Calculated properties

Formula; Case; Theory; Remark; Thermodynamic energy threshold E_thr at 0 K [eV]
gas-phase dissociative ionization e⁻ + Zn(OH)(dmap) → Zn(OH)⁺ + dmap + 2 e⁻; dmap: 1-dimethylamino-2-propoxo; r2SCAN-D4//ωB97X-D3(BJ); not checked against measurements; 12.75
dissociation of an isolated FeBr(CO)3 molecule into Fe(CO)3 and Br⁻ upon capture of a free electron; -; PBE0-D3(BJ)//ωB97X-D3(BJ); "not checked against measurements; a ground state's spin is unsure"; -0.26
gas-phase dissociative electron attachment e⁻ + SnH2Me2 → SnH2Me + CH3⁻; -; PBE0-D3(BJ)//ωB97X-D3(BJ); not checked against measurements; 2.94
reaction GaCl(PH3)(g) + e⁻ → GaCl⁺(g) + PH3(g) + 2e⁻; -; r2SCAN-D4//ωB97X-D3(BJ); not checked against measurements; 9.99
gas-phase dissociative electron attachment e⁻ + ZnMe2(py) → ZnMe(py)⁻ (as loosely held pieces) + CH3; py: pyridine; ωB97M-V//ωB97X-D3(BJ); not checked against measurements; 2.46
gas-phase dissociative ionization e⁻ + SnMe2(NH2)2 → SnMe2(NH2) + NH2⁺ + 2 e⁻; -; ωB97M-V//ωB97X-D3(BJ); not checked against measurements; 14.33
gas-phase ion-pair formation e⁻ + MeOCH2CH2OMe → CH3OCH2CH2O⁺ (as loosely held pieces) + CH3⁻ + e⁻; parent molecule: 1,2-dimethoxyethane; B2GP-PLYP-D3(BJ)//ωB97X-D3(BJ); not checked against measurements; 9.08
dissociation of an isolated CCl2 molecule into CCl and Cl⁻ upon capture of a free electron; -; PBE0-D3(BJ)//ωB97X-D3(BJ); not checked against measurements; -0.16
the gas-phase dissociative ionization e⁻ + AlMeEt → AlEt + CH3⁺ + 2 e⁻; -; CCSD(T)//ωB97X-D3(BJ); not checked against measurements; 11.67
the gas-phase dissociative electron attachment e⁻ + BF → B + F⁻; -; B2GP-PLYP-D3(BJ)//ωB97X-D3(BJ); not checked against measurements; 4.36
Te(NH2)⁻ formation through loss of neutral NH2 in DEA to gaseous Te(NH2)2; -; B2GP-PLYP-D3(BJ)//ωB97X-D3(BJ); not checked against measurements; 0.74
the gas-phase dissociative electron attachment e⁻ + TiCpH → TiCp⁻ + H; -; CCSD(T)//ωB97X-D3(BJ); "not checked against measurements; a ground state's spin is unsure"; 2.61
gas-phase dissociative electron attachment e⁻ + ZrCl4(OMe2) → ZrCl3(OMe2)⁻ + Cl; -; r2SCAN-D4//ωB97X-D3(BJ); "not checked against measurements; a ground state's spin is unsure"; 4.03
gas-phase ion-pair formation e⁻ + tBuI → tBu⁺ + I⁻ + e⁻; parent molecule: tert-butyl iodide; B2GP-PLYP-D3(BJ)//ωB97X-D3(BJ); not checked against measurements; 6.05
dissociation of an isolated BiF4 molecule into BiF3 and F⁻ upon capture of a free electron; -; PBE0-D3(BJ)//ωB97X-D3(BJ); not checked against measurements; -2.17
gas-phase dissociative electron attachment e⁻ + SiMe2(OtBu) → SiMe2⁻ + OtBu; -; B2GP-PLYP-D3(BJ)//ωB97X-D3(BJ); not checked against measurements; 3.50